First-principles data

| Compound | System | Method | Remark | Result |
|---|---|---|---|---|
| amorphous SiO2 with 4.1 Si-CH3 per nm² | surface O atom (bonded to Si, and to Si of the adsorbate; 2.3 Å below the adsorbate-free surface's top heavy atom) beside reacted SiCl4 (split into Cl3Si (on O) and Cl (on Si)), coverage 0.69 per nm² | PBEsol ΔSCF on r²SCAN+rVV10 geometries | its lab check passed, but had no case like this; one small patch, and a learned potential made the glass; other products may be lower | O 1s binding energy (referenced to the vacuum level of the adsorbate-free surface, calibrated to one measured line) 537.58 eV; ΔBE(O 1s) vs. the substrate peak 0.28 eV |
| fluorinated (-111) surface of monoclinic HfO2 with 18.3 F atoms per nm² | surface O atom (bonded to 3 Hf; 4.7 Å below the adsorbate-free surface's top heavy atom; one of 3 alike) beside intact adsorbed acetylacetone (enol), 0.76 nm⁻² coverage | HSE06 ΔSCF on r²SCAN+rVV10 geometries | its lab check passed, but had no case like this; the surface is metastable, as it has a lower form; a bond of the surface opens | O 1s binding energy (referenced to the vacuum level of the adsorbate-free surface, calibrated to one measured line) 537.48 eV; ΔBE(O 1s) vs. the substrate peak -0.47 eV |
| a-Al2O3 functionalized with OH at 7.2 groups/nm² | surface O atom (bonded to 3 Al, and to Mg of the adsorbate; 2.6 Å below the adsorbate-free surface's top heavy atom; one of 2 alike) beside intact adsorbed MgCp2, 0.90 nm⁻² coverage | r²SCAN ΔSCF on r²SCAN+rVV10 geometries | its lab check passed, but had no case like this; one small patch, and a learned potential made the glass; the surface is metastable, as it has a lower form; partly dissociated, with a bond stretched by over 18%; a bond of the surface opens | O 1s binding energy (referenced to the vacuum level of the adsorbate-free surface, calibrated to one measured line) 535.85 eV; ΔBE(O 1s) vs. the substrate peak -0.18 eV; O 1s XPS shift due to initial-state effects, measured from the substrate's own peak -0.12 eV; final-state component of the O 1s CLS (referenced to the substrate line) -0.06 eV |